DFT results

La2YSn [P4/mmm] by r2SCAN+SOC -> E_form -0.52 eV/atom
LaAuGa3 [I4mm] by AM05 -> E_form -0.69 eV/atom
Hf2Zr8CuAu [I4/mmm] by BLYP (remark: doubtful: it includes the strain energy of another functional's geometry) -> E_form -0.11 eV/atom
MgCdHg3S5 [R3m] by PET-MAD-S 1.6 (machine-learned potential) -> E_form -0.63 eV/atom
Hf2TiSnC4 [P3m1] by MACE-MPA-0+D3(BJ) (machine-learned potential) -> E_form -0.02 eV/atom
MgHfNiPd [Cmm2] by SevenNet-l3i5 (machine-learned potential) -> E_form -0.54 eV/atom
LaRhP [I41md] by r²SCAN -> E_form -1.40 eV/atom
Rb2KPdF6 [I4/m] by GGA-PBEsol -> E_form -2.22 eV/atom
LiGaSn [Fmmm] by HSE06 -> E_form -0.13 eV/atom
Al5As2Sb3 [I-4m2] by PET-OMAD-S (machine-learned potential) -> E_form -0.22 eV/atom
Hg2Be4S3Se3 [P3m1] by r²SCAN -> E_form -0.69 eV/atom
YVN2 [P63/mmc] by MS-B86bl -> E_form -1.11 eV/atom
double perovskite Ba2MgTeO6 by GGA-PBEsol -> E_form -2.43 eV/atom
TaNiSi4 [R-3m] by LDA -> E_form -0.28 eV/atom
BeAg2PbS4 [I-4] by LDA (remark: doubtful: it includes the strain energy of another functional's geometry) -> E_form -0.38 eV/atom
indium(II) oxide [I4/mmm] by BEEF-vdW -> E_form -1.36 eV/atom
Hf3MnO [Pm-3m] by HSE06 -> E_form -0.94 eV/atom
Mg2Ir2Al [Immm] by r2SCAN+SOC -> E_form -0.55 eV/atom
NaK2I3 [I4/mmm] by HSE06 (remark: doubtful: it includes the strain energy of another functional's geometry) -> E_form -1.59 eV/atom
Zr5Ga [Cmmm] by HSE06 -> E_form -0.18 eV/atom
PtZn [P4/nmm] by HSE06 (remark: doubtful: it includes the strain energy of another functional's geometry) -> E_form -0.45 eV/atom
Mg5STe4 [I-4m2] by vdW-DF-cx (remark: doubtful: it includes the strain energy of another functional's geometry) -> E_form -0.98 eV/atom
Al2TeSBr2 [P-1] by optB88-vdW -> E_form -1.21 eV/atom
RaAlO6I [P312] by r²SCAN -> E_form -1.94 eV/atom
In3NSb2 [P3m1] by LDA -> E_form 0.18 eV/atom
LiAgZnIn [F-43m] by r2SCAN+SOC -> E_form -0.16 eV/atom
ZrV2C2 [R-3m] by r²SCAN -> E_form -0.65 eV/atom
Nb2W3Al [R-3m] by PET-OMat-S (machine-learned potential) -> E_form -0.02 eV/atom
SnMgTe2 [P3m1] by r²SCAN (remark: doubtful: it includes the strain energy of another functional's geometry) -> E_form -0.52 eV/atom
Ti3Mo2 [I4/mmm] by LDA -> E_form -0.08 eV/atom
LuIn2AuO6 [P-1] by SCAN+rVV10 -> E_form -1.98 eV/atom
GaAlBAs3 [P3m1] by SevenNet-0 (machine-learned potential) -> E_form -0.12 eV/atom